According to Meep, on r²SCAN, tetragonal SrLaCd (space group #139) has a dense-line contrast of the mask of 94.2 % and a mask's best-focus shift between two pitches of 15.9 nm.